DFT results

Q: What does GGA-PBEsol give for P substituting for S in HfS2 (space group I41/amd) (1 in 16) (remark: doubtful)?
A: The net magnetic moment of the simulation cell (spin only) is 0.225 Bohr magnetons and the highest spin magnetic moment among all atomic sites is 0.057 Bohr magnetons.

Task: estimate the optB88-vdW result for the point defect Si(P) in BaMg₂P₂ (space group I4/mmm) (1-in-18 replacement).
Answer: net magnetic moment of the simulation cell (spin only) 0.969 Bohr magnetons and highest spin magnetic moment among all atomic sites 0.137 Bohr magnetons

Q: What does DD-r2SCANH give for a neutral Sb-on-In antisite in InAl3As2Sb2 (space group R3m) (32-atom cell)?
A: The net magnetic moment of the simulation cell (spin only) is 0.002 Bohr magnetons and the highest spin magnetic moment among all atomic sites is 0.002 Bohr magnetons.

Q: What does r2SCAN+rVV10 give for the point defect Ti(Y) in YScO₄ (space group Cm) (x_Ti = 12.5%)?
A: The net magnetic moment of the simulation cell (spin only) is 1 Bohr magnetons and the highest spin magnetic moment among all atomic sites is 0.232 Bohr magnetons.

Q: What does TPSS give for the point defect Bi(Ni) in H₂NiC₂N₄ (space group Pnnm) (1-in-4 replacement)?
A: The net magnetic moment of the simulation cell (spin only) is 5 Bohr magnetons and the highest spin magnetic moment among all atomic sites is 1.456 Bohr magnetons.

Q: What does GGA-PBEsol give for F substituting for O (next to 2 Hf and 1 Mn) in HfMnO4 (space group P2/c) (1 in 16) (remark: not the ground state)?
A: The net magnetic moment of the simulation cell (spin only) is 13 Bohr magnetons and the highest spin magnetic moment among all atomic sites is 3.173 Bohr magnetons.

Task: estimate the BLYP result for a neutral Cs vacancy (site 2 of 2) in Cs3Li2Br5 (space group Imm2) (30-atom cell) (remark: doubtful: the moment doesn't fit the electron count, so bands are partly filled on this k-mesh).
Answer: net magnetic moment of the simulation cell (spin only) 0.668 Bohr magnetons and highest spin magnetic moment among all atomic sites 0.086 Bohr magnetons

Task: estimate the GGA-PBEsol result for the point defect Cu(Rh) in Rh₂Pd₁₃ (space group P-1) (1-in-4 replacement) (remark: doubtful).
Answer: net magnetic moment of the simulation cell (spin only) 0.000 Bohr magnetons and highest spin magnetic moment among all atomic sites 0.000 Bohr magnetons

Task: estimate the RS-DDH result for the point defect Ge(Ga) in ordered Sc₀.₂₅Ga₀.₂₅Al₀.₅N (space group Cmmm) (1-in-4 replacement) (remark: doubtful).
Answer: net magnetic moment of the simulation cell (spin only) 0.250 Bohr magnetons and highest spin magnetic moment among all atomic sites 0.092 Bohr magnetons

Q: What does r²SCAN give for the point defect Sc(Sr) (site 2 of 2) in NaSr₂TlCl₆ (space group R3) (1-in-8 replacement)?
A: The net magnetic moment of the simulation cell (spin only) is 1 Bohr magnetons and the highest spin magnetic moment among all atomic sites is 0.721 Bohr magnetons.

Q: What does r²SCAN give for the point defect Rh(Li)⁰ in layered LiRhO₂ (28 atoms per supercell)?
A: The net magnetic moment of the simulation cell (spin only) is 2 Bohr magnetons and the highest spin magnetic moment among all atomic sites is 1.276 Bohr magnetons.

Task: estimate the r2SCAN+rVV10 result for the point defect In(Ni) in Sr₃NiIrO₆ (space group R-3c) (1-in-4 replacement).
Answer: net magnetic moment of the simulation cell (spin only) 9 Bohr magnetons and highest spin magnetic moment among all atomic sites 1.650 Bohr magnetons

Q: What does LDA give for the point defect Be(Si)⁰ in orthorhombic beryllium silicon nitride (32 atoms per supercell) (remark: doubtful)?
A: The net magnetic moment of the simulation cell (spin only) is 0.283 Bohr magnetons.

Task: estimate the BEEF-vdW result for the point defect Pb(Ag) in a sheet of Ag₂HfCl₆ (1-in-8 replacement) (remark: doubtful: the moment doesn't fit the electron count, so bands are partly filled on this k-mesh).
Answer: net magnetic moment of the simulation cell (spin only) 0.500 Bohr magnetons and highest spin magnetic moment among all atomic sites 0.087 Bohr magnetons

Q: What does r2SCAN+rVV10 give for the point defect Pb(Cu) in BeCu₂SiS₄ (space group I-42m) (1-in-10 replacement) (remark: doubtful)?
A: The net magnetic moment of the simulation cell (spin only) is 0.407 Bohr magnetons and the highest spin magnetic moment among all atomic sites is 0.047 Bohr magnetons.

Task: estimate the r²SCAN result for a neutral S vacancy in NaMgSO4F (space group C2/c) (32-atom cell).
Answer: net magnetic moment of the simulation cell (spin only) 6 Bohr magnetons, highest spin magnetic moment among all atomic sites 1.295 Bohr magnetons and median optical transition energy E_med 10.54 eV

Task: estimate the SOGGA result for the point defect Sb(S) in ordered RbCuS₀.₅Te₀.₅ (space group Amm2) (1-in-6 replacement).
Answer: net magnetic moment of the simulation cell (spin only) 0.999 Bohr magnetons and highest spin magnetic moment among all atomic sites 0.220 Bohr magnetons

Task: estimate the GGA-PBEsol result for the point defect Tiᵢ⁰ in ordered Zr₀.₂₅Ti₀.₇₅O₂ (space group P-4m2) (48 atoms per supercell) (remark: doubtful: the moment doesn't fit the electron count, so bands are partly filled on this k-mesh).
Answer: net magnetic moment of the simulation cell (spin only) 0.910 Bohr magnetons and highest spin magnetic moment among all atomic sites 0.105 Bohr magnetons

Q: What does r²SCAN give for Hf substituting for Mg in wolframite-type MgMoO4 (space group P2/c) (1 in 4)?
A: The net magnetic moment of the simulation cell (spin only) is 2 Bohr magnetons.

Task: estimate the GGA-PBEsol result for the point defect Mn(Bi) in R-phase bismuth iron oxide (1-in-6 replacement).
Answer: net magnetic moment of the simulation cell (spin only) 4 Bohr magnetons and highest spin magnetic moment among all atomic sites 3.532 Bohr magnetons

Task: estimate the LDA result for the point defect Bi(Sr) (6-fold site) in strontium oxyorthosilicate (Sr₃SiO₅) (space group P4/ncc) (1-in-12 replacement).
Answer: net magnetic moment of the simulation cell (spin only) 1 Bohr magnetons and highest spin magnetic moment among all atomic sites 0.521 Bohr magnetons

Task: estimate the LDA result for a neutral H interstitial in Al2PAs (space group P1) (32-atom cell) (remark: doubtful).
Answer: net magnetic moment of the simulation cell (spin only) 0.136 Bohr magnetons and highest spin magnetic moment among all atomic sites 0.009 Bohr magnetons

Q: What does r²SCAN give for the point defect Co(Cu) in YCuSnS₃ (space group Ama2) (1-in-6 replacement)?
A: The net magnetic moment of the simulation cell (spin only) is 2 Bohr magnetons and the highest spin magnetic moment among all atomic sites is 1.798 Bohr magnetons.

Task: estimate the GGA-PBEsol result for the point defect Nb(Si) in zinc-blende Si₀.₅Ge₀.₅ (space group F-43m) (1-in-27 replacement).
Answer: net magnetic moment of the simulation cell (spin only) 1 Bohr magnetons and highest spin magnetic moment among all atomic sites 0.600 Bohr magnetons

Q: What does optPBE-vdW give for O substituting for Cl (site 2 of 2) in Cu2SnCl6 (space group R3) (1 in 24)?
A: The net magnetic moment of the simulation cell (spin only) is 0.998 Bohr magnetons and the highest spin magnetic moment among all atomic sites is 0.355 Bohr magnetons.

Q: What does r²SCAN give for the point defect Nd(La) in rhombohedral lanthanum gallium oxide (x_Nd = 25%)?
A: The net magnetic moment of the simulation cell (spin only) is 3 Bohr magnetons and the highest spin magnetic moment among all atomic sites is 2.914 Bohr magnetons.

Q: What does r2SCAN+rVV10 give for the point defect Fe(Al)⁰ in MnFeAl₂ (space group Fm-3m) (32 atoms per supercell) (remark: doubtful)?
A: The net magnetic moment of the simulation cell (spin only) is 46.2 Bohr magnetons.

Q: What does vdW-DF-C09 give for the point defect As(N) in nickel cyanamide (NiCN₂) (space group Cmcm) (1-in-16 replacement)?
A: The net magnetic moment of the simulation cell (spin only) is 0.088 Bohr magnetons and the highest spin magnetic moment among all atomic sites is 1.147 Bohr magnetons.

Q: What does LDA give for the point defect v(Sc)⁰ (6-fold site) in Sc₅NCl₈ (space group C2/m) (28 atoms per supercell) (remark: doubtful)?
A: The net magnetic moment of the simulation cell (spin only) is 0.000 Bohr magnetons and the highest spin magnetic moment among all atomic sites is 0.000 Bohr magnetons.

Task: estimate the GGA-PBEsol result for the point defect v(S)⁰ (site 2 of 3) in ordered HfS₀.₇₅SeTe₀.₂₅ (space group Pm) (24 atoms per supercell) (remark: doubtful: the moment doesn't fit the electron count, so bands are partly filled on this k-mesh).
Answer: net magnetic moment of the simulation cell (spin only) 1.504 Bohr magnetons and highest spin magnetic moment among all atomic sites 0.522 Bohr magnetons

Q: What does r2SCAN+rVV10 give for the point defect v(Zn)⁰ (site 3 of 4) in Mg₃Zn₄S₇ (space group Cm) (42 atoms per supercell)?
A: The net magnetic moment of the simulation cell (spin only) is 2 Bohr magnetons and the highest spin magnetic moment among all atomic sites is 0.240 Bohr magnetons.

Q: What does GGA-PBEsol give for the point defect Mn(Zn) in Ba₂ZnO₃ (space group C2/c) (1-in-4 replacement)?
A: The net magnetic moment of the simulation cell (spin only) is 5 Bohr magnetons.